DFT results

crystal & symmetry & case & theory & remark & surface energy [J m⁻²] \\
\hline
Zn$_{2}$MgSe$_{2}$Te & Imm2 & (100) surface plane, d$_{slab}$ = 8.3 Å & HISS & doubtful: it includes the strain energy of another functional's geometry & 0.3 \\
Ag2CuAl2 & R3m & (11-20) surface, 8.6 Å film & HISS & doubtful: it includes the strain energy of another functional's geometry & 1.0 \\
SnGaHf$_{4}$N$_{2}$ & P$\bar{6}$m2 & (11$\bar{2}$0) surface plane, d$_{slab}$ = 6.4 Å & WC & doubtful: it includes the strain energy of another functional's geometry & 2.0 \\
Co$_{2}$Y$_{2}$Mg$_{3}$ & Cmmm & (100) surface plane, d$_{slab}$ = 9.3 Å & r2SCAN meta-GGA & doubtful: it includes the strain energy of another functional's geometry & 1.2 \\
CuUSb$_{2}$ & P4/nmm & (100) surface plane, d$_{slab}$ = 8.6 Å & DFT-LDA & doubtful: it includes the strain energy of another functional's geometry & 1.2 \\
SnCd$_{2}$SiP$_{4}$ & I$\bar{4}$ & (100) surface plane, d$_{slab}$ = 8.6 Å & SevenNet-l3i5 (machine-learned potential) & - & 0.7 \\
Ni$_{4}$Pt$_{3}$ & R$\bar{3}$m & (11$\bar{2}$0) surface plane, d$_{slab}$ = 4.0 Å & MEAM (force field) & - & 1.9 \\
TaZrC & C2/m & (110) surface plane, d$_{slab}$ = 9.1 Å & r2SCAN meta-GGA & - & 2.8 \\
Zr3Cu4Al2 & C2/m & (001) surface, 14.1 Å film & HSE06 hybrid DFT & doubtful: it includes the strain energy of another functional's geometry & 1.5 \\
SnMgF$_{6}$ & R$\bar{3}$ & (11$\bar{2}$0) surface plane, d$_{slab}$ = 5.3 Å & DFT (PBEsol) & doubtful: the cells may differ in a second way, such as a distortion that only some of them made, so their differences needn't come from the stated change & 0.5 \\
SnRu$_{2}$U$_{2}$ & P4/mbm & (100) surface plane, d$_{slab}$ = 3.7 Å & r2SCAN+SOC & doubtful: it includes the strain energy of another functional's geometry & 1.8 \\
CdMg$_{2}$S$_{3}$ & Fdd2 & (010) surface plane, d$_{slab}$ = 6.0 Å & PET-OMAD-S (machine-learned potential) & - & 0.6 \\
Ag$_{5}$Pd & Cmmm & (100) surface plane, d$_{slab}$ = 8.1 Å & r2SCAN meta-GGA & - & 1.1 \\
Nb$_{2}$TiSi$_{6}$ & C222 & (001) surface plane, d$_{slab}$ = 6.6 Å & PET-OMat-S (machine-learned potential) & - & 1.9 \\
AlGa$_{4}$As$_{5}$ & I$\bar{4}$ & (100) surface plane, d$_{slab}$ = 13.5 Å & MACE-MPA-0 (machine-learned potential) & - & 0.8 \\
ZnHg$_{3}$MgTe$_{5}$ & R3m & (11$\bar{2}$0) surface plane, d$_{slab}$ = 6.8 Å & r2SCAN meta-GGA & - & 0.2 \\
Ga$_{2}$AsSb & Pmn2$_{1}$ & (010) surface plane, d$_{slab}$ = 16.7 Å & r2SCAN meta-GGA & - & 0.5 \\
ZnSnO$_{2}$ & Pm & (010) surface plane, d$_{slab}$ = 5.1 Å & vdW-DF2 & doubtful: it includes the strain energy of another functional's geometry & 0.6 \\
La3IrNi2Zn3 & P-62m & (10-10) surface, 6.2 Å film & vdW-DF-cx & doubtful: it includes the strain energy of another functional's geometry & 1.6 \\
InAgTi & C2/m & (001) surface plane, d$_{slab}$ = 9.6 Å & DFT-LDA & doubtful: it includes the strain energy of another functional's geometry & 1.4 \\
AlWTa$_{2}$ & P4/mmm & (110) surface plane, d$_{slab}$ = 7.0 Å & vdW-DF3-opt2 & doubtful: it includes the strain energy of another functional's geometry & 2.4 \\
Ga$_{2}$Zn$_{2}$Au$_{7}$ & Imm2 & (010) surface plane, d$_{slab}$ = 18.5 Å & MACE-MPA-0 (machine-learned potential) & - & 0.5 \\
ZrPt4Pd & Cmcm & (010) surface, 11.9 Å film & r2SCAN meta-GGA & - & 2.3 \\
Au$_{3}$Ti$_{2}$ & P4/nmm & (100) surface plane, d$_{slab}$ = 8.4 Å & MACE-MPA-0 (machine-learned potential) & - & 1.5 \\